r2SCAN gives C2 Hf1 Ta1 (P4/mmm) a density of states within about 0.2 eV of the Fermi level of 0.251 states/eV per atom.

MS2 predicts that H2 Ni2 Th1 (P6/mmm) has a density of states within about 0.2 eV of the Fermi level of 0.568 states/eV per atom.

PBE predicts that Ga1 Si1 (Pm-3m) (remark: doubtful) has a density of states within about 0.2 eV of the Fermi level of 0.440 states/eV per atom.

SCAN gives a 2D slab of Fe1 Se1 (remark: doubtful) a density of states within about 0.2 eV of the Fermi level of 0.664 states/eV per atom.